With GGA-PBEsol, we obtain for the band of the umbrella of CH3 bonded to C (6 modes per cell) at the reacting site after the step O-H* + Hf(OiPr)4 → O-Hf(OiPr)3* + iPrOH on SiO2(101) (α-cristobalite, 4.9 single silanols/nm²) (slab model with a cell area of 1.6 nm²) (remark: such values missed their lab check in r2SCAN+rVV10; another conformer than in r2SCAN+rVV10; the product may have lower forms) an intensity-weighted ⟨ν̃_harm⟩ of 1330 cm-1.

Calculations on a gain peak (mostly the umbrella of CH3 bonded to Si) in the infrared difference spectrum (after less before, reacting groups only, field normal to the surface, 20 cm-1 line width) of the step SiMe3(NMe2) → SiMe3* + NMe2* on bare β-Si3N4(0001) (1.5 nm² cell) with r2SCAN+rVV10 (remark: such values missed their lab check in r2SCAN+rVV10; the product may have lower forms) yield a harm. freq. of 1286 cm-1.

With r²SCAN, we obtain for Cl on C's site next to Si on C's site in 4H-SiC (P63mc) (4H polytype, charge +2, Cs symmetry, local vibrational mode: the highest of 2, in a phonon gap) (remark: its lab check passed, but had no case like this) a harm. freq. of 700 cm-1 and a harmonic wavenumber for ²⁸Si → ³⁰Si isotopic substitution at the Si atom of the defect of 689 cm-1.

Calculations on a Li–Li defect pair (Li_Zn–Li_Zn) in ZnSe (charge 0, Cs symmetry, local vibrational mode: the highest of 4) with r²SCAN yield a harm. freq. of 502 cm-1, an ω_harm (64-site cell, 1 k-point) of 502 cm-1 and a doubly ⁶Li-substituted harmonic wavenumber (⁶Li for ⁷Li at both defect Li) of 540 cm-1.

Calculations on the band of the antisymmetric Ru-C stretch of CH bonded to two C and Ru (2 modes per cell) at the reacting site after the step RuCp2 → Ru(C5H5)* + C5H5* on pristine Cu(111) (slab model with a cell area of 0.9 nm²) with rev-vdW-DF2 (remark: such values missed their lab check in r2SCAN+rVV10; the product may have lower forms) yield an intensity-weighted ⟨ν̃_harm⟩ of 381 cm-1.

Calculations on the band of the bend of OH bonded to three Al (the highest in wavenumber of 4 such; 2 modes per cell) at the reacting site after the step O-H* + SiMe3(NMe2) → O-SiMe3* + HNMe2 on hydroxylated α-Al2O3(1-102), with 4.1 terminal OH and 4.1 bridging OH per nm² (1.2 nm² cell) with rev-vdW-DF2 (remark: such values missed their lab check in r2SCAN+rVV10; the product may have lower forms) yield an intensity-weighted ⟨ν̃_harm⟩ of 1226 cm-1.

With GGA-PBEsol, we obtain for the band of the bend of CH bonded to two C and two Ta (mixed with the C-C stretch of CH bonded to two C and two Ta; the 6th highest in wavenumber of 9 such; 3 modes per cell) at the reacting site after the step RuCp2 → Ru(C5H5)* + C5H5* on pristine Ta(110) (slab model with a cell area of 1.2 nm²) (remark: such values missed their lab check in r2SCAN+rVV10; the product may have lower forms) an intensity-weighted ⟨ν̃_harm⟩ of 860 cm-1.

With GGA-PBEsol, we obtain for the band of the symmetric Mo-C stretch of C bonded to three Mo and O (one mode per cell) at the reacting site after the step Ru(dmbd)(CO)3 → Ru(dmbd)(CO)2* + CO* (dmbd = 2,3-dimethylbutadiene) on pristine Mo(110) (slab model with a cell area of 1.1 nm²) (remark: such values missed their lab check in r2SCAN+rVV10; the product may have lower forms) a harm. freq. of 531 cm-1.

Calculations on the band of the rock of CH3 bonded to N (the 2nd highest in wavenumber of 3 such; 3 modes per cell) at the reacting site after the step N-H* + Hf(NMe2)4 → N-Hf(NMe2)3* + HNMe2 on AlN(10-10) passivated with one NH2 group on every outermost Al and one H atom on every outermost N (slab model with a cell area of 0.9 nm²) with GGA-PBEsol (remark: the product may have lower forms) yield an intensity-weighted ⟨ν̃_harm⟩ of 1122 cm-1.

Calculations on the band of the antisymmetric C-H stretch of CH3 bonded to three Ru (4 modes per cell) at the reacting site before the step AlMe2* → AlMe* + Me* (earlier: AlMe3 monomer dissociates at its bond to Me) on bare Ru(0001) (1.0 nm² cell) with rev-vdW-DF2 (remark: such values missed their lab check in r2SCAN+rVV10; one Me had left the Al atom beforehand, which the equation doesn't show; other bonds also changed, which the equation doesn't show) yield an intensity-weighted ⟨ν̃_harm⟩ of 2751 cm-1.

With r2SCAN+rVV10, we obtain for the band of the symmetric Rh-F stretch of F bonded to three Rh (one mode per cell) at the reacting site before the step F* + BF2* → BF3 (earlier: BF3 dissociates at its bond to F) on pristine Rh(111) (slab model with a cell area of 1.0 nm²) (remark: such values missed their lab check in r2SCAN+rVV10) a harm. freq. of 366 cm-1.

Calculations on the band of the rock of SiH2 bonded to two Ge (one mode per cell) at the reacting site before the step SiH2* → SiH* + H* (bridging neighbouring atoms of two dimers in one row (Ge and Ge)) on otherwise clean Si(001)-2×1 (2.4 nm² cell) with rev-vdW-DF2 yield a harm. freq. of 377 cm-1.

Calculations on a vacancy–H defect pair (V_Zr–H_i) in zircon (ZrSiO4) (charge -1, C1 symmetry, local vibrational mode: the highest of 3, mainly a stretch of O-H) with r²SCAN yield a harm. freq. of 3527 cm-1, an ω_harm (defect H → D) of 2572 cm-1 and a harmonic LVM frequency with one ¹⁶O located 0.98 Å from the defect H replaced by ¹⁸O of 3515 cm-1.

Calculations on the band of the Mg-N stretch of N bonded to two C and Mg (mixed with the skeletal bend at N bonded to two C and Mg; motion of the slab's own bonds; one mode per cell) at the reacting site after the step SiMe3(NMe2) → SiMe3* + NMe2* on bare (100) surface of MgO (slab model with a cell area of 1.4 nm²) with r2SCAN+rVV10 (remark: such values missed their lab check in r2SCAN+rVV10; the product may have lower forms; less sure, as it couples to atoms that were held) yield a harm. freq. of 435 cm-1.

With r2SCAN+rVV10, we obtain for a loss peak (mostly the O-H stretch of hydrogen-bonded OH bonded to two Hf) in the infrared difference spectrum (after less before, reacting groups only, field normal to the surface, 20 cm-1 line width) of the step O-H* + SiH3(NSi2H6) → O-SiH3* + disilazane on hydroxylated (-111) surface of monoclinic HfO2 with 2.3 terminal OH/nm² and 2.3 bridging OH/nm² (slab model with a cell area of 1.3 nm²) (remark: such values missed their lab check in r2SCAN+rVV10; the product may have lower forms) a harm. freq. of 3110 cm-1.

Calculations on the band of the N-H stretch of NH bonded to three Ti (7 modes per cell) at the reacting site before the step N-H* + MoO2Cl2 → N-MoO2Cl* + HCl on (111) surface of TiN with every site of the next N layer taken by NH (slab model with a cell area of 0.9 nm²) with rev-vdW-DF2 (remark: such values missed their lab check in r2SCAN+rVV10; an idealized termination) yield an intensity-weighted ⟨ν̃_harm⟩ of 3376 cm-1.

Calculations on a Si–Y defect pair (Si_La–Y_La) in hexagonal La2O3 (charge +1, C1 but nearly Cs symmetry, local vibrational mode: the 3rd highest of 4, mainly a stretch of O-Si) with PBEsol at r2SCAN's lattice (remark: its lab check passed, but had no case like this) yield a harm. freq. of 788 cm-1.

With r²SCAN, we obtain for a B–In defect pair (B_Ga–In_Ga) in GaN (charge +1, C1 symmetry, local vibrational mode: the 4th highest of 9, mostly of atoms other than the defect's B, in a phonon gap) (remark: its lab check passed, but had no case like this) a harm. freq. of 514 cm-1.

With HSE06 at r2SCAN's lattice, we obtain for a F–H defect pair (F_O–H_i) in cubic Sc2O3 (Ia-3, no. 206) (charge -1, C1 symmetry, local vibrational mode: the 2nd highest of 3) an ω_harm (80-site cell, 1 k-point) of 1303 cm-1.

Calculations on a C–Cl defect pair (C_S–Cl_S) in molybdenite (MoS2) (P63/mmc, no. 194) (2H polytype, at the measured lattice, charge 0, C3v symmetry, local vibrational mode: the 2nd highest of 2) with RPBE yield a harm. freq. of 588 cm-1.

Calculations on an Al–N defect pair (Al_In–N_O) in c-In2O3 (charge +2, C1 symmetry, local vibrational mode: the 2nd highest of 3 found about its light atoms, shared by the defect's Al and N) with RPBE at r2SCAN's lattice (remark: its lab check passed, but had no case like this) yield a harm. freq. of 669 cm-1.

With HSE06 at r2SCAN's lattice, we obtain for a Be–H defect pair (Be_Ga–H_i) in GaSb (charge 0, C3v symmetry, local vibrational mode: the highest of 4, mainly a stretch of Sb-H) (remark: rough, as the stretch pulls hard on its neighbours) an ω_harm (64-site cell, 1 k-point) of 1780 cm-1.

With HSE06 at r2SCAN's lattice, we obtain for a N–Si defect pair (N_P–Si_Ga) in GaP (charge -1, Cs symmetry, local vibrational mode: the 3rd highest of 8, in a phonon gap) (remark: its lab check passed, but had no case like this) an ω_harm (64-site cell, 1 k-point) of 325 cm-1.

With r²SCAN, we obtain for Mo on W's site next to interstitial H in 2H-WSe2 (P63/mmc) (2H polytype, at the measured lattice, charge +1, Cs symmetry, local vibrational mode: the highest of 3 found about its light atoms) a harm. freq. of 1353 cm-1 and an ω_harm (defect H → D) of 958 cm-1.